DFT results

harmonic transition-state theory on rev-vdW-DF2 run on surface reaction CH3CH(ads) + O(ads) → CH3C(ads) + OH(ads) on Ir(100) (remark: this method missed its lab check on barriers; a lower minimum lies just before the saddle) finished: log10 of the forward rate constant in s⁻¹ (200 °C, per site at unit coverages) = 10.0, log10 of the forward rate constant in s⁻¹ (300 °C, per site at unit coverages) = 10.5, log10 of the forward rate constant in s⁻¹ (400 °C, per site at unit coverages) = 10.8
harmonic transition-state theory on optB88-vdW//rev-vdW-DF2 run on the reaction Al(N(CH3)2)Cl* → AlCl* + N(CH3)2* on Al-terminated NiAl(100) (remark: the same calculation in rev-vdW-DF2 missed its lab check on barriers) finished: log10 of the forward rate constant in s⁻¹ (200 °C) = 5.3, log10 of the forward rate constant in s⁻¹ (300 °C) = 6.7, log10 of the forward rate constant in s⁻¹ (400 °C) = 7.8, log10 of the backward rate constant in s⁻¹ (300 °C, per site at unit coverages) = 5.0
harmonic transition-state theory on RPBE//rev-vdW-DF2 run on surface reaction cyclo[CH2CH2CH2CH2CH2CH2CH2CH](ads) → cyclo[CH2CH2CH2CH2CH2CH2CHCH](ads) + H(ads) on Rh(100) finished: log10 of the forward rate constant in s⁻¹ (200 °C) = 12.2, log10 of the forward rate constant in s⁻¹ (300 °C) = 12.3, log10 of the forward rate constant in s⁻¹ (400 °C) = 12.5, log10 of the backward rate constant in s⁻¹ (300 °C, per site at unit coverages) = 6.7
harmonic transition-state theory on optB88-vdW//rev-vdW-DF2 run on reaction Ru(acac)2(CO)2* → Ru(acac)(CO)2* + acac* on Ru(10-15) precovered with 4.1 CH3 per nm², 1.69 nm² cell, acac: acetylacetonate (remark: the same calculation in rev-vdW-DF2 missed its lab check on clean surfaces' barriers; DFT didn't follow the whole path; may be too fast, as any rise to the separated fragments isn't counted) finished: log10 of the forward rate constant in s⁻¹ (200 °C) = 6.0, log10 of the forward rate constant in s⁻¹ (300 °C) = 7.1, log10 of the forward rate constant in s⁻¹ (400 °C) = 7.8
harmonic transition-state theory on RPBE//rev-vdW-DF2 run on reaction CH3CH* → CH3* + CH* on Al/Cu-terminated θ-CuAl2(101) (remark: the surface itself rearranges) finished: log10 of the forward rate constant in s⁻¹ (200 °C) = -4.5, log10 of the forward rate constant in s⁻¹ (300 °C) = -1.5, log10 of the forward rate constant in s⁻¹ (400 °C) = 0.6, log10 of the backward rate constant in s⁻¹ (300 °C, per site at unit coverages) = -0.3
harmonic transition-state theory on RPBE//rev-vdW-DF2 run on C2H6* → C2H5* + H* over the clean Al-terminated D023-ZrAl3(110) surface finished: log10 of the forward rate constant in s⁻¹ (200 °C) = -3.4, log10 of the forward rate constant in s⁻¹ (300 °C) = -0.9, log10 of the forward rate constant in s⁻¹ (400 °C) = 0.9, log10 of the backward rate constant in s⁻¹ (300 °C, per site at unit coverages) = 2.9, log10 of the reaction probability per collision from the gas (300 °C) = -15.4
harmonic transition-state theory on RPBE//rev-vdW-DF2 run on elementary step cyclo[C(CH3)(SiI3)CHCHCHCH]* → cyclo[C(CH3)(SiI2)CHCHCHCH]* + I* on Si-terminated HfSi (210), axes b < c < a (remark: an adsorbate has partly split; the barrier may be too low, as DFT didn't follow the whole path; it probably has a faster way to split) finished: log10 of the forward rate constant in s⁻¹ (200 °C) = 12.6, log10 of the forward rate constant in s⁻¹ (300 °C) = 12.6, log10 of the forward rate constant in s⁻¹ (400 °C) = 12.5
harmonic transition-state theory on RPBE//rev-vdW-DF2 run on reaction MoO2(acac)2* → MoO2(acac)* + acac* on Mo(321) precovered with 7.8 O per nm², 1.67 nm² cell, acac: acetylacetonate (remark: DFT didn't follow the whole path; may be too fast, as any rise to the separated fragments isn't counted) finished: log10 of the forward rate constant in s⁻¹ (200 °C) = 0.4, log10 of the forward rate constant in s⁻¹ (300 °C) = 2.6, log10 of the forward rate constant in s⁻¹ (400 °C) = 4.1, log10 of the reaction probability per collision from the gas (300 °C, if the layer doesn't block it) = -11.1
harmonic transition-state theory on optB88-vdW//rev-vdW-DF2 run on surface step NH3* + I* ⟶ NH2* + HI* on Ni2Al3(10-11) terminated by Al (remark: the same calculation in rev-vdW-DF2 missed its lab check on barriers; the path's real top is probably higher; only an estimate, as no saddle converged) finished: log10 of the forward rate constant in s⁻¹ (200 °C, per site at unit coverages) = -5.5, log10 of the forward rate constant in s⁻¹ (300 °C, per site at unit coverages) = -2.1, log10 of the forward rate constant in s⁻¹ (400 °C, per site at unit coverages) = 0.2, log10 of the backward rate constant in s⁻¹ (300 °C, per site at unit coverages) = 7.9
harmonic transition-state theory on rev-vdW-DF2 run on reaction Mo(N(CH3)2)4* → Mo(N(CH3)2)3* + N(CH3)2* on Mo/Si-terminated tetragonal MoSi2(110) (remark: this method missed its lab check on barriers) finished: log10 of the forward rate constant in s⁻¹ (200 °C) = 4.0, log10 of the forward rate constant in s⁻¹ (300 °C) = 6.0, log10 of the forward rate constant in s⁻¹ (400 °C) = 7.4, log10 of the backward rate constant in s⁻¹ (300 °C, per site at unit coverages) = -2.3, log10 of the reaction probability per collision from the gas (300 °C) = 0.0
harmonic transition-state theory on optB88-vdW//rev-vdW-DF2 run on acetylacetonate release SiCl2OC(CH3)(CHC(CH3)(O))* → acac* + SiCl2* on mixed Co/Si-terminated CoSi2(110), acac: acetylacetonate (remark: the same calculation in rev-vdW-DF2 missed its lab check on barriers) finished: log10 of the forward rate constant in s⁻¹ (200 °C) = 8.0, log10 of the forward rate constant in s⁻¹ (300 °C) = 8.8, log10 of the forward rate constant in s⁻¹ (400 °C) = 9.4, log10 of the backward rate constant in s⁻¹ (300 °C, per site at unit coverages) = 10.3
harmonic transition-state theory on rev-vdW-DF2 run on B–H bond cleavage in adsorbed BH on Pt(111), leaving B* and H* (remark: this method missed its lab check on barriers) finished: log10 of the forward rate constant in s⁻¹ (200 °C) = 7.5, log10 of the forward rate constant in s⁻¹ (300 °C) = 8.5, log10 of the forward rate constant in s⁻¹ (400 °C) = 9.1, log10 of the backward rate constant in s⁻¹ (300 °C, per site at unit coverages) = 10.4